First-principles data

Crystal; Space group; System; experimental value; Method; Remark; Result
Li2Al2SiAs4; Pnma; -; -; hybrid DFT (HSE06); -; computed energy band gap 1.67 eV
NaBiCu23As7S32; P-42m; -; -; HSEsol; -; formation energy from the elements -0.33 eV per atom
GdAl23Si6O48; Pm; -; -; DFT (r2SCAN); the magnetic order is undecided; "maximum on-site magnetic moment 6.79 Bohr magnetons; net magnetization 0.11 T; E(lowest non-FM order) − E(FM) 0.0 meV per magnetic atom"
Ag3TaTe4(311) slab; P-43m; -; -; r2SCAN+rVV10; may be polar; surface energy 0.55 J m⁻²
LaIn3(BO3)4; R32; -; -; DFT (r2SCAN); -; "volumetric mass density 5.16 g cm⁻³; formation energy with respect to competing phases 20 meV/atom; E_coh 6.00 eV per atom"
RbBaCaTeO5F; P4/nmm; -; -; DFT (r2SCAN); -; "modulus of rigidity 56 GPa; Young modulus 141 GPa"
half-Heusler ZrPtSn; -; -; -; DFT (r2SCAN); -; magnetic moment per atom 0.00 μB per atom
Hf2TaO5N; P21/c; -; -; DFT (r2SCAN); -; magnetic moment per atom 0.00 μB per atom
CaSnAs2; Fdd2; NM calculation; -; DFT (r2SCAN); -; V/N 27.4 Å3/atom
FeZr4Ru3Te4; I-42m; -; -; hybrid DFT (HSE06); -; computed energy band gap 1.80 eV
Na2MoO4; R-3; -; Na2MoO4 (cubic, H1_1 type, Fd-3m): density = 3.6 g/cm³; DFT (r2SCAN); -; "volumetric mass density 2.71 g cm⁻³; formation energy with respect to competing phases 47 meV/atom; E_coh 4.93 eV per atom"
Pt14CuGe; P-1; -; -; DFT (r2SCAN); -; "volumetric mass density 19.78 g cm⁻³; formation energy with respect to competing phases 33 meV/atom; E_coh 5.54 eV per atom; density of states at the Fermi level 1.30 per eV per atom"
ordered Ta0.5Nb0.5N(10-11) slab; P-6m2; -; -; DFT (r2SCAN); -; surface energy 3.04 J m⁻²
Ba3Cu2Se2F4(103) slab; I4/mmm; -; -; DFT (r2SCAN); -; surface energy 0.43 J m⁻²
SrO2; I4/mmm; (001) surface; -; band alignment (HSE06, as a correction to r2SCAN); -; "ΔE_c relative to GaN (HSE06) 1.97 eV; HSE06 VBO for holes coming from GaN -0.49 eV; HSE06 barrier min(Φ_e, Φ_h) for injection from GaN at the most stable surface -0.49 eV"
Ti3B4; Immm; -; -; DFT (PBEsol); -; V/N 9.5 Å3/atom
Nb2Pt3S8(110) slab; Pbam; -; -; r2SCAN+rVV10; -; surface energy 0.39 J m⁻²
Cs2Sr2HfTi2O8F2; Fmm2; -; -; hybrid DFT (HSE06); -; computed minimum direct band gap 4.76 eV
Sm2FeRh5B2; P4/mbm; -; -; DFT (r2SCAN); -; formation energy from the elements -0.64 eV per atom
CaMgTe2; R-3m; -; -; DD-RSH-CAM with spin-orbit coupling; -; computed energy band gap 2.38 eV
BaTa12S8; C2; -; -; DFT (r2SCAN); -; "surface energy for the energetically favored orientation and termination 0.22 J m⁻²; work function ϕ of the energetically favoured termination of the easiest-to-form crystal face 4.88 eV"
Li12HgCd5S12; P-42m; -; -; r2SCAN+rVV10; -; formation energy from the elements -1.16 eV per atom
Cs7Ca2H11; C2/m; -; -; r2SCAN+rVV10; -; K_0 13 GPa
Zn2P2Se6; C2/c; -; -; r2SCAN+U+rVV10; -; formation energy from the elements -0.34 eV per atom